Computed values

F-terminated Si(100)-(2×1) (one F per dimer atom), etch step (*O)2(*SiF)SiF + HF(g) → (*O)2SiF2 + *SiHF (HF breaking the Si-Si dimer bond; O inserted in two of its back bonds), 1.18 nm² supercell
functional: transition-state theory on HSE06-D3(BJ)//r²SCAN+rVV10
remark: r2SCAN+rVV10 missed its lab check on barriers
log10 reaction rate (s⁻¹ per free site, from gas, 1 Torr, 25 °C): -21.9
log10 reaction rate (s⁻¹ per free site, from gas, 1 Torr, 250 °C): -11.3
log10 reaction rate (s⁻¹ per free site, from gas, 1 Torr, 600 °C): -5.5
log10 of the elementary-step rate constant in s⁻¹ from the adsorbed state at T = 25 °C: -15.3
log10 of the elementary-step rate constant in s⁻¹ from the adsorbed state at T = 250 °C: -3.4

amorphous SiO2 surface with a coverage of 4.1 OH/nm², etch step (*O)2Si(OH)2 + HCOOH(g) → (*O)Si(OCHO)(OH)2 + *OH (HCOOH breaking the Si-O back bond; once the site has reacted with 1 H2O), initial d(Si-O) = 1.61, 1.63, 1.63, 1.63 Å at the reacting Si, 1.63 Å bond broken, cell area 1.45 nm²
functional: transition-state theory on RPBE//r²SCAN+rVV10
remark: r2SCAN+rVV10 missed its lab check on barriers; one patch of a glass that a learned potential made; one site of one small amorphous model; the surface is metastable, as it has a lower form
log10 reaction rate (s⁻¹ per free site, from gas, 1 Torr, 250 °C): -13.0
log10 reaction rate (s⁻¹ per free site, from gas, 1 Torr, 600 °C): -7.4
log10 of the elementary-step rate constant in s⁻¹ from the adsorbed state at T = 25 °C: -14.1
log10 of the elementary-step rate constant in s⁻¹ from the adsorbed state at T = 250 °C: -2.8